Computed values

| Formula | System | Method | Remark | Result |
|---|---|---|---|---|
| a-In–Ga–Zn–O with cation ratio In:Ga:Zn = 4:1:1 | Ga atom (neighbours O at 1.82, 1.83, 1.84 and 1.98 Å; nearest metal Ga at 3.11 Å; 2.52 Å from the defect) at interstitial H (charge +1; as a hydroxyl; nearest metals Zn at 2.4 Å, Ga at 2.5 Å, In at 2.6 Å, In at 2.8 Å and In at 2.9 Å) | HSE06 on r2SCAN geometries | such values missed their lab check; a learned potential made the glass | quadrupole coupling C_Q of ⁷¹Ga 28.5 MHz; field-gradient asymmetry η 0.34 |
| amorphous Ga-Zn oxide (Ga:Zn = 5:1) | Ga atom (bonded to 4 O at 1.83 to 1.87 Å) (the 3rd highest in coupling of 3 such), defect-free, quenched sample 7 | LAK on r2SCAN geometries | such values missed their lab check; a learned potential made the glass | quadrupole coupling C_Q of ⁷¹Ga -11.1 MHz |